Calculated properties

Q: What does hybrid DFT (HSE06) give for MnTaO4 (space group P-1)?
A: The calculated minimum vertical gap between the valence and conduction bands is 3.03 eV.

Q: What does DFT-LDA give for SrMgZr7O16 (space group P1, #1)?
A: The calculated minimum vertical gap between the valence and conduction bands is 3.70 eV.

Task: estimate the HSE06+D3 result for Ag2InGaTe2Se2 (space group C2, #5).
Answer: calculated minimum vertical gap between the valence and conduction bands 1.24 eV, calculated SOC-corrected band gap 1.06 eV, ρ 6.03 g/cm^3 and energy above the convex hull of competing phases 26 meV atom⁻¹

Q: What does hybrid DFT (HSE06) give for LuYO2(O2) (space group Cm, #8)?
A: The calculated minimum vertical gap between the valence and conduction bands is 5.90 eV.

Q: What does hybrid DFT (HSE06) give for PdSbO4 (space group P21/c, #14)?
A: The calculated minimum vertical gap between the valence and conduction bands is 1.39 eV.

Task: estimate the hybrid DFT (HSE06) result for Pb2GeTeSe2 (space group P3m1, #156).
Answer: calculated minimum vertical gap between the valence and conduction bands 0.88 eV and calculated SOC-corrected band gap 0.48 eV

Task: estimate the hybrid DFT (HSE06) result for BaZnSbF (space group P4/nmm, #129).
Answer: calculated minimum vertical gap between the valence and conduction bands 0.10 eV and calculated SOC-corrected band gap 0.00 eV

Task: estimate the hybrid DFT (HSE06) result for Al10Ge2O19 (space group Cmc21, #36).
Answer: calculated minimum vertical gap between the valence and conduction bands 4.21 eV

Task: estimate the hybrid DFT (HSE06) result for TlNbOI4 (space group C2, #5).
Answer: calculated minimum vertical gap between the valence and conduction bands 1.20 eV

Task: estimate the hybrid DFT (HSE06) result for Ga3O3N (space group R-3m, #166).
Answer: calculated minimum vertical gap between the valence and conduction bands 3.44 eV, calculated SOC-corrected band gap 3.44 eV, ρ 6.28 g/cm^3 and energy above the convex hull of competing phases 54 meV atom⁻¹

Q: What does hybrid DFT (HSE06) give for Sm2Sn2O7 (space group Fd-3m, #227) (remark: 4f levels left out)?
A: The calculated minimum vertical gap between the valence and conduction bands is 4.50 eV and the calculated SOC-corrected band gap is 4.48 eV.

Task: estimate the DFT (r2SCAN) result for MgCdZn2S4 (space group Pc).
Answer: calculated minimum vertical gap between the valence and conduction bands 2.71 eV